First-principles data

According to SevenNet-0 (machine-learned potential), AuPdTi in I4mm, #107 has a volume of 16.4 Å3/atom. According to HSE, MnCu$_{4}$Te$_{3}$Se in Cm, #8 has a magnetization M of 0.39 Bohr magnetons per atom. According to GGA-PBEsol, ZnBeSeTe in Pmm2, #25 (-2% equibiaxial strain in (010)) has an elastic strain energy of 7.118 meV per atom and an average of the two in-plane principal stresses (tension taken as positive) of -2.608 GPa. At the SevenNet-l3i5 (machine-learned potential) level, Au$_{2}$CuSb in Pmmm, #47 (remark: without LO-TO splitting) shows a top zone-centre optical mode of 153 cm⁻¹. According to r²SCAN, Al$_{5}$InAs$_{3}$P$_{3}$ in P3m1, #156 has a volume of 22.5 Å3/atom. According to SCAN, W$_{3}$Se$_{2}$Te$_{4}$ in P3m1, #156 (+1.6% axial strain in the [1$\bar{1}$00] direction) (remark: doubtful: the gap is so narrow that the bands may be inverted) has a CBM effective mass of 0.40 m₀. According to LDA, ZrSi2 in Cmcm has a density of states within about 0.2 eV of the Fermi energy of 0.223 states/eV per atom. According to GGA-PBEsol, PdCaP in P6$_{3}$/mmc, #194 (+1% equibiaxial strain in (10$\bar{1}$0)) has a density of states within about 0.2 eV of the Fermi energy of 0.602 states/eV per atom, an elastic strain energy of 1.635 meV per atom and an average of the two in-plane principal stresses (tension taken as positive) of 1.352 GPa. At the GGA-PBEsol level, CdHfN2 in P3m1 shows a hole effective mass m$_{h}$* harmonically averaged over directions of 0.357 m₀, a Voigt–Reuss–Hill shear modulus of 63.16 GPa, an aggregate Young's modulus Y (VRH) of 170.0 GPa, an elastic tensor component C$_{11}$ of 331.9 GPa and an elastic tensor component C$_{12}$ of 113.8 GPa. At the HSE level, PdPt$_{2}$Fe$_{8}$Mn in Amm2, #38 (remark: not the ground state) shows a magnetization M of 2.51 Bohr magnetons per atom. According to GGA-PBEsol, Cr$_{2}$Hf$_{3}$C$_{4}$N in R3m, #160 (remark: doubtful) has a volume of 10.6 Å3/atom. At the HSE level, Ca2SnO4 in Pbam (+3% biaxial strain in the (001) plane, other dimensions held) shows a calculated electronic band gap of 4.29 eV. When unstrained Ca2SnO4 (Pbam) is measured, the band gap is 5.05 eV. At the rev-vdW-DF2 level, AgF2 in Immm (+1.5% biaxial strain in the (010) plane) shows a density of states within about 0.2 eV of the Fermi energy of 0.597 states/eV per atom, a Fermi velocity averaged over the Fermi surface of 1.955 10⁵ m/s, an elastic strain energy of 2.147 meV per atom and an average of the two in-plane principal stresses (tension taken as positive) of 1.708 GPa. According to GGA-PBEsol, Na$_{2}$SeS in P6$_{3}$mc, #186 (+0.8% equibiaxial strain in (10$\bar{1}$0)) has a volume of 23.4 Å3/atom. According to HISS, NbZrHfSb in I4/mmm, #139 has a density of states within about 0.2 eV of the Fermi energy of 0.425 states/eV per atom. At the SCAN level, Zr$_{2}$SnSrO$_{6}$ in R3, #146 shows a hole effective mass m$_{h}$* harmonically averaged over directions of 1.261 m₀. At the mTASK level, CsAlSe2O8 in P-3m1 (at 8 GPa) shows a calculated minimum direct energy gap of 5.534 eV. At the SCAN+rVV10 level, germanium selenide in Pm$\bar{3}$m, #221 shows a density of states within about 0.2 eV of the Fermi energy of 0.561 states/eV per atom and a Fermi velocity averaged over the Fermi surface of 7.924 10⁵ m/s. At the LDA level, anatase-type tin dioxide in I4$_{1}$/amd, #141 shows a calculated minimum direct energy gap of 2.269 eV. As measured, SnO2 (rutile, P42/mnm) has a band gap of 3.7 eV (0 K). According to GGA-PBEsol, AuSb in P2$_{1}$/m, #11 has a volume of 21.9 Å3/atom. According to HSE, Sr2TaNbN2O4 in P4cc (at 7.5 GPa) has a volume of 12.6 Å3/atom. According to r²SCAN, Lu$_{3}$CAs in Cmcm, #63 has a density of states within about 0.2 eV of the Fermi energy of 0.606 states/eV per atom. At the EAM (force field) level, purple gold (AuAl$_{2}$) (strained +4.5% in shear between [001] and [110]) shows an elastic strain energy of -4.471 meV per atom and a tangential stress of -1.568 GPa. According to GGA-PBEsol, Si3C2Sn in P3m1 has an E$_{f}$ of 0.41 eV atom⁻¹. At the SevenNet-l3i5 (machine-learned potential) level, Ir$_{2}$Nb$_{5}$Zr in P$\bar{4}$m2, #115 (remark: without LO-TO splitting) shows a top zone-centre optical mode of 250 cm⁻¹. At the r²SCAN level, MgPbP2 in I-42d (+2.4% uniaxial strain along [001], other dimensions held) shows a hole effective mass m$_{h}$* harmonically averaged over directions of 0.201 m₀, a median photon energy of the optical transitions of 2.938 eV, an elastic strain energy of 3.542 meV per atom and a σ (uniaxial, tension positive) of 1.810 GPa. According to GGA-PBEsol, NbV$_{2}$CrN$_{4}$ in I$\bar{4}$m2, #119 (remark: doubtful) has an E$_{f}$ of -1.02 eV atom⁻¹. According to M05, InGa3Sb3As in R3m has a calculated electronic band gap of 1.14 eV. At the HSE level, Ni$_{4}$SrBa$_{3}$O$_{8}$ in Imm2, #44 (under uniaxial strain of +1% in the [001] direction, other dimensions fixed) shows a calculated minimum direct energy gap of 2.912 eV. At the r2SCAN+rVV10+SOC level, Zr$_{6}$Ag$_{7}$F$_{31}$ in R$\bar{3}$, #148 (under uniaxial strain of +1% in the [11$\bar{2}$0] direction, other dimensions fixed) shows a calculated electronic band gap of 3.13 eV. According to PBEsol0, carbon dioxide in P4$_{2}$/mnm, #136 (external pressure of 1 GPa) has a calculated minimum direct energy gap of 9.597 eV. According to r2SCAN+D3(BJ), C$_{2}$H$_{2}$N$_{2}$S$_{2}$ in Pbca, #61 (external pressure of 3 GPa) has a min. optical phonon freq. at Γ (imag. as negative) of 43.81 cm⁻¹.